DFT results

When HfTa2AlC4 in P1, no. 1 (P1 order with 50% unlike pairs) is calculated with DFT (PBEsol), the E_form is -0.5 eV atom⁻¹. When Ta3MoSe6Te2 in Pmm2, no. 25 is calculated with rev-vdW-DF2, the DOS within ~0.4 eV of E_F is 0.656 states/eV per atom. When LuCo2As2 in I4/mmm, no. 139 is calculated with DFT (PBEsol), the bulk modulus K is 143 GPa. We ran HSE06 hybrid DFT on TiMo2Mn in F-43m, no. 216 (remark: doubtful: it includes the strain energy of another functional's geometry) and found that its E_form is 0.4 eV atom⁻¹. When Si3Se4 in C2/m, no. 12 is calculated with DFT (PBEsol), the DOS within ~0.2 eV of E_F is 0.295 states/eV per atom. We ran r2SCAN meta-GGA on Ti3V3CN5 in P3m1, no. 156 and found that its theoretical density is 5.716 g cm⁻³, its mean nearest-neighbour distance is 2.076 Å, its lattice constant a is 2.965 Å, its unit-cell edge length c is 14.44 Å and its avg. NN distance at the V site (6 neighbors) is 2.073 Å. When AuSbTe2 in Amm2, no. 38 is calculated with PET-MAD-S 1.6 (machine-learned potential), the Hill-averaged shear modulus G_H is 27.23 GPa, the modulus of elasticity (Hill average) is 70.92 GPa, the isotropic Poisson ratio (VRH) is 0.302, the v_L (polycrystal) is 3.309 km/s, the aggregate shear-wave velocity V_S is 1.761 km/s and the Debye temperature (elastic) is 194.9 K. When TiMn2Fe5 in I4/mmm (at 5 GPa) is calculated with r2SCAN meta-GGA (remark: doubtful: it relaxed to a cell whose proportions differ from the given one's by over 8%), the net magnetization is 2.3 μB per atom. When BeZn5Se2Te4 in P3m1, no. 156 is calculated with HSE06 hybrid DFT, the calculated smallest valence-to-conduction band gap at the same k-point is 1.685 eV and the harmonic mean of the directional hole effective masses is 0.324 m_0. When ScGaTa2O8 in Cm, no. 8 is calculated with HSE06 hybrid DFT, the avg. NN distance at the Sc site (6 neighbors) is 2.092 Å. When B2 rhodium aluminide (+1.5% biaxial strain in the (001) plane, other dimensions held) is calculated with MACE-MPA-0 (machine-learned potential), the E(ε) − E(0) is 8.266 meV atom⁻¹ and the average in-plane stress (tensile positive) is 6.242 GPa. When RbPbBi in P63mc, no. 186 (+3% biaxial strain in the (11-20) plane, other dimensions held) is calculated with DFT (PBEsol), the E(ε) − E(0) is 8.705 meV atom⁻¹ and the average in-plane stress (tensile positive) is 1.077 GPa.